Formula & Symmetry & Case & Method & Remark & Typical Si–Si nearest-neighbor distance [angstrom] & Typical nearest-neighbor distance from Si to Pt [angstrom] & Typical Pt–Pt nearest-neighbor distance [angstrom] \\
\hline
orthorhombic PtSi & Pnma, No. 62 & randomly distributed substitutional Pt on Si sites, defect-to-lattice-site ratio 12.0:100, corresponding to 24% of the silicon positions & GGA-PBEsol & the perfect host distorts too; the lattice partly rebuilt itself on relaxing; a cell changed shape, which a film might not allow & 2.80 & 2.38 & 2.71 \\